First-principles data

r2SCAN on r2SCAN+rVV10 geometries run on OH-terminated α-cristobalite SiO2(101) bearing 4.9 single Si–OH groups per square nanometer, C atom (in C8H12HfNO2; bonded to 3 H and N; one of 2 alike) of the adsorbed product of the step O-Hf(C5H5)(NMe2)2* + HCOOH → O-Hf(C5H5)(NMe2)(O2CH)* + HNMe2 (earlier: HfCp(NMe2)3 binds at O-H and loses NMe2 as HNMe2), adsorbed at an areal density of 0.61/nm² (remark: the product may have lower forms) finished: ground-state partial charge on C from Bader analysis = 0.39 e, Bader charge of C with the core hole (hole charge included) = -0.72 e, core-hole-induced increase in the adsorbate's Bader electron count (overestimates CT) = 0.07, difference between the highest and lowest initial-state C 1s shifts of like atoms = 0.07 eV
HSE06 ΔSCF on r2SCAN geometries run on IGZO (P2/m), tungsten on the indium site neighboring an indium vacancy, Ga and Zn ordered in rows, charge 0, on the In site with 6 O at 2.15 to 2.21 Å and the In site with 6 O at 2.17 to 2.23 Å, atom: O with 1 W at 1.83 Å, 1 Ga at 2.07 Å and 1 In at 2.43 Å, 1.8 Å from the defect (remark: such values missed their lab check) finished: O 1s BE shift referenced to the same crystallographic site in the pristine host = 0.95 eV, ΔEB(O 1s) relative to the perfect-crystal O site average = 0.85 eV
PBEsol ΔSCF on r2SCAN+rVV10 geometries run on Ru(0001)-(2×2) with 0.25 ML of O in hcp sites, surface Ru atom (bonded to 9 Ru, and to S of the adsorbate; 1.2 Å below the adsorbate-free surface's top heavy atom) beside intact adsorbed HexSH, adsorbed at an areal density of 0.99/nm² (remark: its lab check passed, but had no case like this) finished: ruthenium 3d5/2 electron binding energy below the Fermi level after calibration against a single experimental peak = 279.70 eV, Ru 3d5/2 binding energy shift relative to the substrate peak = -0.29 eV
r2SCAN+rVV10 run on atomic F adsorbed on hydroxylated monoclinic HfO2(001), with 7.6 bridging OH per nm², coverage 0.95 per nm² (remark: a bond of the surface opens) finished: Bader charge on the adsorbate (net, positive for electron loss) = -0.77 e, change in vacuum level on adsorption = 0.02 eV, adsorbate spin magnetic moment from Hirshfeld partitioning (absolute value) = 0.00 μ_B